compound & symmetry & case & theory & result \\
\hline
Mo₃Ru & P2₁/m & at 6 gigapascals & r2SCAN & a-axis lattice constant 5.398 angstrom; unit-cell parameter b 2.726 angstrom; cell length c 8.169 angstrom; mass density 10.75 g/cm³; average nearest-neighbor distance 2.635 angstrom; shortest Mo–neighbor distance in the first coordination shell 2.607 angstrom \\
SnTi₂Ca₂O₈ & C2/m & uniaxial strain ε = -3% along [001] & HSE06 & a-axis lattice constant 11.33 angstrom; unit-cell parameter b 6.165 angstrom; cell length c 5.074 angstrom; mass density 4.240 g/cm³; average nearest-neighbor distance 1.990 angstrom; shortest Ti–neighbor distance in the first coordination shell 1.883 angstrom \\
MnGe4S5 & I4 & no spin & PBEsol & a-axis lattice constant 8.149 angstrom; cell length c 5.387 angstrom; mass density 4.695 g/cm³; average nearest-neighbor distance 2.340 angstrom \\
AlGaFe & I4mm & - & PBEsol & a-axis lattice constant 3.025 angstrom; mass density 6.651 g/cm³; average nearest-neighbor distance 2.500 angstrom \\